Calculated properties

Task: estimate the r²SCAN result for CaAcZn2 (Fm-3m).
Answer: E_form -0.3 eV per atom